Simulation summary

At the LAK ΔSCF on r2SCAN geometries level, a Ti atom (bonded to 5 O at 1.75 to 2.18 Å and 1 N at 2.06 Å; bonded to the added O; 1.9 Å into the amorphous Al2O3 from the electrode's outer plane) at interstitial O (1.7 Å into the amorphous Al2O3 from the electrode's outer plane) in a stack of TiN(001)/a-Al₂O₃/TiN(001) MIM structure with 5.2 added oxygen atoms per nm² (remark: atoms' shifts narrowly missed their lab check; one small model of the interface; the stack has a lower, rebuilt form; includes a wider rearrangement of the stack; atoms move off their sites; a final state screened by an electron from the metal, up to 1 eV under the poorly screened one) shows a Ti 2p BE shift vs. the same atom without the defect of 0.46 eV.